Task: estimate the r2SCAN result for the (210) face of GeNiZr (space group Pnma) (spin polarization neglected).
Answer: electron work function 4.26 eV

Task: estimate the r2SCAN result for the (10-14) face of InRu4Zr3 (space group R-3m).
Answer: electron work function 3.90 eV

Task: estimate the r2SCAN+rVV10 result for the (101) surface of SrLaPt (space group Pnma).
Answer: electron work function 2.69 eV

Task: estimate the r2SCAN result for the (011) face of Ag4Ba3Sn4 (space group Immm).
Answer: electron work function 2.63 eV

Task: estimate the r2SCAN result for the (40-41) face of MoW6 (space group R-3).
Answer: electron work function 4.29 eV

Q: What does r2SCAN+rVV10 give for the (31-1) surface of Li6Ba2Mg (space group C2/m)?
A: The electron work function is 2.66 eV.

Task: estimate the r2SCAN result for the (100) face of BaInPd (space group Pbcm).
Answer: electron work function 1.92 eV

Q: What does r2SCAN+rVV10 give for the (100) surface of δ′-Ti2N (space group I41/amd)?
A: The electron work function is 3.36 eV.

Task: estimate the r2SCAN result for the (001) face of Mg2PtSm (space group Cmcm).
Answer: electron work function 3.22 eV

Q: What does r2SCAN give for the (221) surface of V3MnIr4 (space group Cmmm)?
A: The electron work function is 4.71 eV.

Task: estimate the r2SCAN result for the (210) face of BCo2Fe (space group Pnma).
Answer: electron work function 4.36 eV

Task: estimate the LDA result for the (10-10) surface of CdTi4N3 (space group P63/mmc).
Answer: electron work function 3.74 eV

Q: What does r2SCAN give for the (221) face of L12 HfRh3?
A: The electron work function is 4.32 eV.

Q: What does r2SCAN give for the (101) face of Ba3InN (space group P4/mbm)?
A: The electron work function is 2.25 eV.

Q: What does r2SCAN give for the (101) face of InPt (space group C2/m)?
A: The electron work function is 4.60 eV.

Q: What does r2SCAN+rVV10 give for the (10-3) surface of Sc3ZrO6 (space group P21/m)?
A: The electron work function is 3.74 eV.

Q: What does r2SCAN give for the (001) face of Nb6Si5 (space group Ibam)?
A: The electron work function is 3.56 eV.

Q: What does RPBE give for the (112) face of tetragonal Pt2Si?
A: The electron work function is 5.05 eV.
In the lab, Pt2Si (I4/mmm) shows a work function of 5.6 eV (approximate mid-value of reported values).

Q: What does r2SCAN give for the (100) surface of Cu3Sn4 (space group C2/m)?
A: The electron work function is 4.40 eV.

Task: estimate the r2SCAN result for the (11-20) face of In2MgNd3 (space group P-3m1).
Answer: electron work function 3.33 eV

Q: What does r2SCAN give for the (011) face of Pd9Si2 (space group Pnma)?
A: The electron work function is 4.65 eV.

Task: estimate the r2SCAN result for the (10-10) face of BaPt (space group P6_3/mmc).
Answer: electron work function 1.79 eV

Q: What does r2SCAN give for the (301) face of Mo4Si3V (space group I4/mcm)?
A: The electron work function is 4.42 eV.

Q: What does RPBE give for the (001) face of P2Pd3Sr (space group C2/m)?
A: The electron work function is 2.13 eV.